First-principles data

Within LAK on r2SCAN geometries, an O atom (bonded to 1 In and 2 Zn; 1.62 Å from the defect) at an O vacancy holding two H (charge +2; as one H on metal and a hydroxyl; the missing O was bonded to 1 In, 1 Ga and 1 Zn; nearest metals Ga at 1.8 Å, In at 2.4 Å, Zn at 2.5 Å, Zn at 3.0 Å and Ga at 3.6 Å) in non-crystalline InGaZnO$_{4}$ (remark: such values missed their lab check; a learned potential made the glass; the sign means little, as η is near 1) is found to have an oxygen-17 quadrupolar coupling C_Q of 4.01 MHz.